Computed values

At the BEEF-vdW, on RPBE's structures level, the (111) surface of Ni [Fm-3m] (slab: large) shows an adsorption energy ΔE_C calculated with the BEEF-vdW functional of 2.20 eV, a ΔE_CH₃* (BEEF-vdW) of 0.71 eV and a difference in adsorption energies (C minus CH₃) at the BEEF-vdW level of 1.49 eV.

According to r²SCAN, HfTi2N3 [P63/mmc] has a compression modulus of 282 GPa.

According to HSE, Hf₂NI₂ [P3̄c1] has a calculated E_gap of 0.0 eV.

At the HSE level, LaAl3O6 [C2/c] shows a cell volume per atom of 13 Å³ per atom.

At the r²SCAN level, NiMgLi₈ [P4mm] (remark: the magnetic order is undecided) shows a total magnetic moment per atom of 0.0 μB per atom.

At the HSEsol level, AlCaSr₂O₄F [Ima2] shows a cell volume per atom of 13 Å³ per atom.

According to r²SCAN, Pd₂La₂O₇ [Fd3̄m] has a compression modulus of 178 GPa.

At the r²SCAN level, Co5Pt6Si [P4/mmm] shows an enthalpy of formation of -0.2 eV per atom.

According to r²SCAN, Ca7Ge2S6 [R-3m] has a density ρ of 2.94 g/cm3, a formation energy with respect to competing phases of 28 meV/atom and a cohesive energy of 4.72 eV per atom.

When GaAs (cubic, F-43m) is measured, the density is 5307 kg/m³ (single crystal). When GaAs (zincblende, F-43m) is measured, the cohesive energy is 3.25 eV per atom. At the r²SCAN level, gallium arsenide [P4₂/mnm] shows a density ρ of 5.00 g/cm3, a formation energy with respect to competing phases of 85 meV/atom and a cohesive energy of 3.22 eV per atom.

At the r²SCAN level, Ti2Os4AlSb [P4/mmm] shows a density ρ of 14.14 g/cm3, a formation energy with respect to competing phases of 40 meV/atom and a cohesive energy of 6.51 eV per atom.

At the r²SCAN level, the (202̄1) surface of CaCu5-type Co₅Y shows a vacuum work function of 3.8 eV.

At the HSE level, ZnSbAsO₆ [P4₂nm] shows a calculated smallest direct gap of 2.56 eV and a calculated E_g^SOC of 2.56 eV.

At the r²SCAN level, PtW₂Ti₃B₈ [Pmmm] shows a cell volume per atom of 10 Å³ per atom.

At the r²SCAN level, the (101̄) surface of Zr₆C₂N [C2/m] shows a vacuum work function of 3.6 eV.

Experiment gives CsUVO6 (P21/c) a density of 5.51 g/cm³ (margaritasite). According to r²SCAN, CsUVO6 [P21/c] has a density ρ of 5.42 g/cm3, a formation energy with respect to competing phases of -67 meV/atom and a cohesive energy of 6.04 eV per atom.